| Formula | Case | Method | Remark | Ground-state Bader charge of W [e] | q_Bader(W) with the core hole (hole charge included) [e] | Difference between the highest and lowest initial-state W 4f7/2 shifts of like atoms [eV] |
|---|---|---|---|---|---|---|
| clean W(110) | surface W atom (bonded to 10 W, and to 2 C of the adsorbate; 0.1 Å above the adsorbate-free surface's top heavy atom; one of 2 alike) beside intact adsorbed Pt(MeCp)Me3, coverage 0.88 per nm² | r2SCAN on r2SCAN+rVV10 geometries | partly dissociated, with a bond stretched by over 18%; at best metastable, as a reacted form is lower | 0.24 | -0.35 | 0.07 |